Calculated properties

formula, symmetry, case, theory, result
MgZnSe2, "R3m, #160", -2.4% biaxial strain in the (0001) plane, SevenNet-l3i5 (machine-learned potential), "elastic strain energy 8.022 meV per atom; average in-plane normal stress (+ tensile, − compressive) -2.173 GPa"
GaO (gallium monoxide), "Imm2, #44", "+1% uniaxial strain along [010], other dimensions held", r²SCAN, elastic strain energy 0.543 meV per atom; uniaxial stress (tension positive) 1.138 GPa
CsCaP, "P4/nmm, #129", -1% biaxial strain in the (001) plane, GGA-PBEsol, "elastic strain energy 0.970 meV per atom; average in-plane normal stress (+ tensile, − compressive) -0.469 GPa"
MgScNO, "P4/mmm, #123", "+2.4% uniaxial strain along [001], other dimensions held", PET-MAD-S 1.6 (machine-learned potential), elastic strain energy 5.738 meV per atom; uniaxial stress (tension positive) 7.015 GPa
Cd3Se2Te, "P3m1, #156", "+3% biaxial strain in the (0001) plane, other dimensions held", GGA-PBEsol, "elastic strain energy 16.90 meV per atom; average in-plane normal stress (+ tensile, − compressive) 2.811 GPa"
InAl2NP2, I-4m2, -4.5% uniaxial strain along [001], MACE-MPA-0 (machine-learned potential), elastic strain energy 7.795 meV per atom; uniaxial stress (tension positive) -3.052 GPa
MgCdGe2P3As, "P1, #1", +3% uniaxial strain along [010], GGA-PBEsol, elastic strain energy 4.097 meV per atom; uniaxial stress (tension positive) 1.993 GPa
Mg2ScTaO6, R3, +0.75% biaxial strain in the (0001) plane, r2SCAN+rVV10, "elastic strain energy 1.401 meV per atom; average in-plane normal stress (+ tensile, − compressive) 2.726 GPa"
graphite (carbon), "P63/mmc, #194", +2.4% shear strain between [11-20] and [0001], rVV10, elastic strain energy 0.072 meV per atom; tangential stress 0.111 GPa
AgHg2GaTe4, "I-42m, #121", -1.2% biaxial strain in the (001) plane, r²SCAN, "elastic strain energy 1.257 meV per atom; average in-plane normal stress (+ tensile, − compressive) -0.520 GPa"
Ag2CdGeSeTe3, "Cm, #8", +1% uniaxial strain along [100], r²SCAN, elastic strain energy 0.378 meV per atom; uniaxial stress (tension positive) 0.391 GPa
Ta5Fe, "P4/mmm, #123", -1.2% biaxial strain in the (100) plane, PET-OMat-S (machine-learned potential), "elastic strain energy 3.122 meV per atom; average in-plane normal stress (+ tensile, − compressive) -2.503 GPa"